ordered Ga0.5Al1.5O3 (R32, rhombohedral) | DFT-r2SCAN (remark: doubtful: it includes the strain energy of another functional's geometry) | relative energy E_rel (reference: R3 ordering): 7.715 meV per atom